DFT results

r2SCAN predicts that orthorhombic Al<sub>2</sub>GaBAs<sub>4</sub> (Imm2, #44) has a density of states within about 0.2 eV of the Fermi energy of 0.295 states/eV per atom.